According to r²SCAN+SOC, the (100) surface of CPRu$_{2}$Y [No. 63] (film thickness 7.5 Å) (remark: doubtful: it includes the strain energy of another functional's geometry) has a specific surface energy of 2.20 J/m². According to HISS, neutral Cr$_{i}$ in chromium aluminum selenide (CrAlSe$_{3}$) [No. 36] (calculated in a cell of 30 atoms) (remark: doubtful) has a computed largest E$_{g}$ near the Fermi energy of 0.610 eV. According to r2SCAN, the Mo-Co-Rh compound Mo$_{2}$Co$_{5}$Rh [No. 38] has a magnetic moment per atom of 0.41 Bohr magnetons per atom. At the PBEsol level, scandium gallium aluminum nitride (ScGa$_{3}$Al$_{3}$N$_{7}$) [No. 160] shows a second-order elastic constant C$_{13}$ of 84.86 GPa, a second-order elastic constant C$_{33}$ of 554.1 GPa, a second-order elastic constant C$_{44}$ of 139.7 GPa and a Hill-averaged Poisson ratio of 0.222. According to r2SCAN, neutral H$_{i}$ in indium aluminum arsenide (In$_{3}$Al$_{4}$As$_{7}$) [No. 8] (calculated in a cell of 42 atoms) has a maximum change in position of a host atom of 0.566 Å. At the SevenNet-l3i5 (machine-learned potential) level, the V-Mn compound V$_{10}$Mn [No. 12] (remark: without LO-TO splitting) shows a highest optical phonon frequency at Γ of 230 cm^-1. According to PBEsol, the (311) surface of Nb-Mo compound NbMo [No. 227] (film thickness 7.7 Å) has a DOS near E$_{F}$ (about ±0.2 eV) of 1.026 states/eV per atom. At the BLYP level, the Sr-Mg compound SrMg$_{4}$ [No. 87] shows a DOS near E$_{F}$ (about ±0.2 eV) of 0.517 states/eV per atom. According to HSE06, a two-dimensional crystal of AlB$_{2}$N$_{3}$ [No. 193] (2-layer) has an ionisation energy of 6.10 eV. At the LAK level, Hf$_{Ti}$ in α-Cr$_{2}$Ti (1 of 8 replaced) (remark: doubtful: it includes the strain energy of another functional's geometry) shows a substitution energy of 0.15 eV. According to LDA, a neutral Sn interstitial in SnSi3 [C2/m] (32-atom cell) has a DOS near E$_{F}$ (about ±0.4 eV) of 0.209 states/eV per atom. According to MS0, neutral Vac$_{Ta}$ (site 3 of 3) in titanium tantalum niobium carbide (TiTa$_{3}$NbC$_{5}$) [No. 8] (30-atom host supercell, chemical potentials taken from the elemental phases) (remark: doubtful: it includes the strain energy of another functional's geometry) has a ΔE$_{f}$ of 4.42 eV.